At the DFT (r2SCAN) level, a Sb(Te) center in K2HgTe2 (Ibam, no. 72) (1 in 12) shows a substitutional energy of 1.65 eV.
According to hybrid DFT (HSE06), In4GeS3 (I4/mmm, no. 139) (remark: doubtful) has a density of states within about 0.4 eV of the Fermi energy of 0.223 states/eV per atom.
At the DFT-PBEsol level, Zr3IrNi2Zn3 (P-62m) shows a V/N of 15.5 Å3/atom.
According to PET-OMat-S (machine-learned potential), BaAuGa2 (R-3m, no. 166) has a formation energy from the elements of -0.50 eV atom⁻¹.
According to HISS, a S(Se) center in Cs2CaSe2 (C2/c, no. 15) (1 in 12) has a computed largest eigenvalue gap in the neighborhood of the Fermi level of 3.429 eV and a computed energy separation between the highest filled and lowest empty states of 3.429 eV.
According to vdW-DF2, a H(i)^{×} center in CaNi8 (I4/mmm, no. 139) (27-atom cell) has a density of states within about 0.4 eV of the Fermi energy of 1.542 states/eV per atom, a spin polarization near the Fermi level of -42.12 %, a net spin magnetisation per cell of 9.203 Bohr magnetons and a maximum atom-resolved spin moment of 0.472 Bohr magnetons.
At the hybrid DFT (HSE06) level, Sr2Cu2CoO2S2(100) surface (I4/mmm, no. 139) (3.8 Å film) shows a computed electronic band gap of 0.00 eV.
According to DFT-PBEsol, the (100) surface of Hf4ZrC2N3 (C2/m) (4.7 Å film) has a computed electronic band gap of 0.00 eV.
According to DFT (r2SCAN), a V(N)^{×} center (next to 1 Ga) in In2Ga2N3As (R3m, no. 160) (32-atom cell) has a density of states within about 0.4 eV of the Fermi energy of 0.119 states/eV per atom.
According to DFT (r2SCAN), Ta3WRu2(101) surface (P4/mmm, no. 123) (6.0 Å film) has a density of states within about 0.2 eV of the Fermi energy of 1.036 states/eV per atom.
According to DFT-PBEsol, KAuHgS2 (P-1, no. 2) has a computed largest eigenvalue gap in the neighborhood of the Fermi level of 1.500 eV and a computed energy separation between the highest filled and lowest empty states of 1.500 eV.
At the DFT-PBEsol level, a neutral Au vacancy in IrAu2Zn5 (C2/m) (32-atom cell) shows a density of states within about 0.4 eV of the Fermi energy of 0.300 states/eV per atom.
According to r2SCAN+SOC, BaZnSn(11-20) surface (P6_3/mmc, no. 194) (7.0 Å film) (remark: doubtful: it includes the strain energy of another functional's geometry) has a surface energy σ of 0.78 J/m2.
At the DFT (r2SCAN) level, an In(Cu) center (site 2 of 2) in famatinite (Cu3SbS4) (1 in 12) shows a unit-cell edge length a of 5.454 Å, a unit-cell edge length c of 10.83 Å, a mean distance between the dopant and its 4 nearest neighbours of 2.487 Å and a ΔV/V (per-atom volumes) of 3.939 %.
At the DFT (r2SCAN) level, La2CoSi2 (C2/m) shows a volumetric mass density of 5.861 g/cm^3, an average nearest-neighbor distance of 2.626 Å, a unit-cell edge length a of 11.13 Å, a unit cell dimension b of 4.157 Å, a unit-cell edge length c of 10.83 Å and a β (conventional cell) of 117.4 deg.
According to SevenNet-l3i5 (machine-learned potential), a V(Au)^{×} center (next to 4 Ag and 8 Au) in Au3Ag2 (P4/m, no. 83) (30-atom cell, Au-rich) has a defect formation enthalpy ΔHf of 0.54 eV.